DFT results

formula & case & method & remark & core-level Hf 4f7/2 binding energy (from the vacuum level of the adsorbate-free surface, calibrated to one measured line) [eV] \\
\hline
fluorinated monoclinic HfO2(001), with 7.6 bridging F per nm² & surface Hf atom (bonded to 4 O and 2 F, and to F of the adsorbate; 1.1 Å below the adsorbate-free surface's top heavy atom) beside intact adsorbed hexafluoroacetylacetone (enol), coverage 0.95 per nm² & PBEsol ΔSCF on r2SCAN+rVV10 geometries & its lab check passed, but had no case like this; one of several forms of this termination; the surface is metastable, as it has a lower form; its calibration, in a metal, may not carry over; at best metastable, as a reacted form is lower; less sure for a transition metal in a compound & 22.85 \\